First-principles data

We ran DFT-r2SCAN on the Li_i defect in α-BeO (q = +1) and found that its interatomic separation r(Li-O) for the 3 O atoms closest to Li is 1.78 Å, its spring constant along the Li–O axis for each of the 3 nearest O atoms is 4.9 eV/Å², its interatomic separation r(Li-Be) for the 3 Be atoms closest to Li is 1.91 Å, its spring constant along the Li–Be axis for each of the 3 nearest Be atoms is 6.4 eV/Å², its lithium–oxygen separation for the 4th to 6th closest neighbouring oxygen atoms is 2.01 Å and its Li–O stretching force constant for the 4th to 6th nearest O atoms is -0.1 eV/Å².